Q: What does PBEsol give for NbTi2Si2C5 in P3m1?
A: The formation energy is 0.0 eV per atom.

Q: What does HSE06 give for CoPdNiSi6 in P3m1?
A: The calculated band gap is 0.0 eV.

Task: estimate the r²SCAN+rVV10 result for Pb3STeSe in C2/m (-2.4% biaxial strain in the (100) plane).
Answer: volume 29 Å³ per atom

Q: What does evGW@r²SCAN give for C3H5NTe2 in P-1 (at 4 GPa)?
A: The calculated band gap is 3.0 eV.

Task: estimate the r2SCAN result for MgCd3Zn2Se6 in Cm.
Answer: formation energy -0.9 eV per atom

Task: estimate the CHGNet 0.3.0 (machine-learned potential) result for ZrTi2PdNi3P4 in Pm (+1.5% biaxial strain in the (001) plane).
Answer: energy relative to the unstrained cell 2.257 meV/atom and mean in-plane stress, positive in tension 1.696 GPa

Task: estimate the LDA result for SrZrWO6 in P312 (remark: doubtful: it includes the strain energy of another functional's geometry).
Answer: formation energy -3.2 eV per atom

Task: estimate the SevenNet-l3i5 (machine-learned potential) result for LuZr4TiGe4 in P4/m.
Answer: lowest optical phonon at the zone centre (negative if imaginary) 74.64 cm⁻¹

Q: What does r2SCAN give for barium pyrophosphate in C2/m?
A: The formation energy is -3.0 eV per atom.

Task: estimate the PBEsol result for Mg2SnS4 in I-42m.
Answer: electron effective mass 0.33 electron masses

Task: estimate the HISS result for C4Cl3CoO4Pb in R3.
Answer: calculated band gap 4.1 eV

Task: estimate the PET-OMat-S (machine-learned potential) result for Co2PtSiO4 in Fmm2.
Answer: bulk modulus 116 GPa

Task: estimate the r²SCAN+SOC result for TaCo in Pm-3m (-3% biaxial strain in the (001) plane, other dimensions held) (remark: not the ground state).
Answer: magnetic moment 0.9 μB per atom

Q: What does HSE06 give for LiScRhPt in F-43m (on the lattice of MgScRhPt)?
A: The bulk modulus is 95 GPa.

Q: What does AK13 give for Mg2CdZnTe4 in Pm?
A: The calculated band gap is 2.4 eV.

Q: What does HSE06 give for Hf4BN3 in Pm-3m?
A: The calculated band gap is 0.0 eV.